Computed values

1. Ni3Al [Pm-3m, #221], phosphorus in an interstitial position, under 1 bar each of PH3 and H2, if no compound forms: RPBE on rescaled r²SCAN geometries (remark: not checked against measurements; run without spin, though r2SCAN would give the crystal moments; beyond the dilute limit, so only a formal value) base-10 logarithm of the solid solubility of phosphorus at 800 °C in atoms per matrix atom -1.7
2. Co [P63/mmc, #194], phosphorus in an interstitial position, ferromagnetic, under 1 bar of P2, if no compound forms: r²SCAN on rescaled RPBE geometries (remark: not checked against measurements; this functional tends to overestimate metals' moments) base-10 logarithm of the solid solubility of phosphorus at 100 °C in atoms per matrix atom -22.0, base-10 logarithm of the solid solubility of phosphorus at 400 °C in atoms per matrix atom -14.0, base-10 logarithm of the solid solubility of phosphorus at 800 °C in atoms per matrix atom -10.3